Simulation summary

r2SCAN-L predicts that In7Pd3 (Im-3m) has a N(E) within ~0.4 eV of E_F of 0.238 states/eV per atom.
r2SCAN meta-GGA predicts that Al4Ni2PtCo (I4/mmm) has a N(E) within ~0.4 eV of E_F of 0.346 states/eV per atom, a spin polarization P close to the Fermi level of -6.42 % and a maximum local spin moment of 1.293 μB.
HSEsol gives Nb6Si3S3TeSe2 (P31m) a N(E) within ~0.4 eV of E_F of 0.290 states/eV per atom.
optPBE-vdW gives ZnLaCa (I4mm) a N(E) within ~0.4 eV of E_F of 1.039 states/eV per atom.
rMS-RPBEl gives a neutral Ca vacancy in Ca3Ni4Si4 (I-43m) (33-atom cell) a N(E) within ~0.4 eV of E_F of 0.510 states/eV per atom.
optB88-vdW gives a boron substitutional on carbon (site 1 of 2) in Si7C (Cm) (16.7% B) a N(E) within ~0.4 eV of E_F of 0.095 states/eV per atom.
HSEsol predicts that Ba2Pd4SnSb3 (C222) has a N(E) within ~0.4 eV of E_F of 0.415 states/eV per atom.
DFT (PBEsol) predicts that an iridium substitutional on cobalt (next to 4 Co, 4 Ru and 4 Ta) in Co3Ru3Ta2 (P-4m2) (1 in 12) has a N(E) within ~0.4 eV of E_F of 1.071 states/eV per atom.